We ran r2SCAN+SOC on electrons in ThPSe (P4/nmm) (remark: The undoped crystal's own electrons and holes change the coefficient by 10 μV/K or more up to 10²¹ per cm³ at 300 K, up to 10²¹ at 600 K and up to 10²¹ at 900 K, and the second set's often at heavier doping and lower temperature too. Those values, of which some even have their sign reversed, hang on the overlap, and on giving electrons and holes the same relaxation time. r2SCAN can close a real gap) and found that its S (600 K, doping 1e+18 cm⁻³) is 1 uV/K, its S (600 K, doping 1e+19 cm⁻³) is 1 uV/K and its S (600 K, doping 1e+20 cm⁻³) is 1 uV/K.

We ran r²SCAN on β-NaFeO2-type magnesium silicon nitride and found that its upper bound on the polarization switching barrier is 267 meV/atom, its upper bound to the double-well depth of the polar distortion is 267 meV/atom and its intrinsic coercive field Ec (upper bound) is 55.0 MV/cm.

When holes in molybdenum(IV) telluride (P6̄m2) is calculated with r2SCAN+SOC (remark: The undoped crystal's own electrons and holes change the coefficient by 10 μV/K or more up to 10¹⁹ per cm³ at 900 K, and the second set's often at heavier doping and lower temperature too. Those values hang on the gap, and on giving electrons and holes the same relaxation time. r2SCAN usually makes a gap too narrow. HSE06 gives these bands a gap of 1.17 eV), the S (900 K, doping 1e+18 cm⁻³) is 42 uV/K.

When Ga₂FeNb₆ (P6̄2m) is calculated with r²SCAN, the mean spins by Hirshfeld partitioning (Fe) is 0.85 μB.

When an iron substitutional on yttrium in pyrochlore yttrium digermanate is calculated with r2SCAN with HSE06 band edges, the trap level Et − Ev (+/0) is 0.92 eV.

We ran r2SCAN+rVV10 on CsYHgI6 (C2) and found that its Vzz(Hg) is -26.8 ×10²¹ V/m², its Hg-site field-gradient asymmetry parameter is 0.29, its unsigned quadrupole coupling constant (QCC) of Hg is 251 MHz and its maximum mercury nuclear quadrupole resonance (NQR) frequency is 127 MHz.

We ran r²SCAN on GaCoPt₂ (I4/mmm) and found that its Vzz(Pt) is 13.9 ×10²¹ V/m² and its Pt-site field-gradient asymmetry parameter is 0.00.

We ran r2SCAN with HSE06 band edges on a lead substitutional on bismuth in VZn₂BiO₆ (P1̄) (under the most favorable growth conditions for the defect) and found that its E_form at the VBM (q = +1) is 0.32 eV.

When the Sb (0001)/single-layer Bi₂Te₃ contact is calculated with r2SCAN+rVV10 with HSE06 band edges (remark: this method failed a lab check: a barrier's change between two contacts, against spectra), the n-type Schottky barrier is -0.779 eV and the p-type Schottky barrier is 1.217 eV.

When C₁₇H₁₅ClO (P1̄) is calculated with r2SCAN+rVV10 shifted to the HSE06 gap, the Abbe's number is 8.4.

When PtIrWNb (Pmmm) is calculated with r²SCAN, the Vzz(Nb) is 2.00 ×10²¹ V/m², the Vzz(W) is 5.48 ×10²¹ V/m² and the W-site field-gradient asymmetry parameter is 0.77.

When the 193Ir Mössbauer spectrum of InZnIrCa (C2/m) is calculated with r²SCAN, the Ir Mössbauer ΔEQ is -0.84 mm/s, the Vzz(Ir) is -5.36 ×10²¹ V/m² and the Ir-site field-gradient asymmetry parameter is 0.36.

When wurtz-stannite GaCd₂AgSe₄ (Pmn2₁) is calculated with r2SCAN+rVV10 and r2SCAN, the hole polaron effective mass is 0.71 m₀.

When dichromium pentoxide (Cmcm) is calculated with r²SCAN, the antiferromagnetic ordering temperature is 82 K. In the lab, Cr2O5 (phase not stated) shows a Néel temperature of 100 K.

When a niobium substitutional on titanium in TiZr₃O₈ (I4̄2m) (under the most favorable growth conditions for the defect) is calculated with r2SCAN with HSE06 band edges (remark: further charges may be stable), the formation energy (EF = Eg/2) is -1.01 eV.

We ran r2SCAN with HSE06 band edges on Al on Sn's site in SrSnSi3O9 (P-6c2) (in the growth that favours it most) (remark: further charges may be stable) and found that its E_form at the VBM (q = 0) is 1.76 eV.

When the silver interstitial in amorphous Sr₂₀Ti₂₀O₆₀ (arithmetic mean over sites) is calculated with HSE06 (remark: this method failed its lab check; a learned potential made the glass; only 3 of 6 sites gave a value), the defect U_eff, charge state +2 is 0.26 eV.

When PtPd₄Ti (C2/m) is calculated with r²SCAN, the Vzz(Pt) is 17.8 ×10²¹ V/m² and the Pt-site field-gradient asymmetry parameter is 0.29.

We ran HSE06+SOC on holes in sodium trichloride (Pnma) (remark: The holes are so heavy that they may hop rather than move in bands, which the calculation assumes) and found that its S (900 K, doping 1e+18 cm⁻³) is 899 uV/K, its S (900 K, doping 1e+19 cm⁻³) is 700 uV/K, its S (900 K, doping 1e+20 cm⁻³) is 502 uV/K and its S (900 K, doping 1e+21 cm⁻³) is 305 uV/K.

When the 197Au Mössbauer spectrum of In₇AuCa₂ (P4̄m2) is calculated with r²SCAN, the Au Mössbauer ΔEQ is -1.31 mm/s, the Vzz(Au) is -12.3 ×10²¹ V/m² and the Au-site field-gradient asymmetry parameter is 0.00.

We ran r²SCAN on AuSrTeO₆ (C2) and found that its unsigned quadrupole coupling constant (QCC) of Au is 127 MHz, its maximum gold nuclear quadrupole resonance (NQR) frequency is 69.0 MHz and its Te-site field-gradient asymmetry parameter is 0.06.

We ran r²SCAN on AgLa₅Si₂ (I4/mcm) and found that its Vzz(Ag) is -6.46 ×10²¹ V/m² and its Ag-site field-gradient asymmetry parameter is 0.00.

When half-Heusler NiMnSb is calculated with revTPSS, the enthalpy of formation is -0.2 eV atom⁻¹.

When InHg₂CsBr₈ (P1̄) is calculated with r2SCAN+rVV10, the Vzz(Hg) is 31.1 ×10²¹ V/m² and the Hg-site field-gradient asymmetry parameter is 0.67.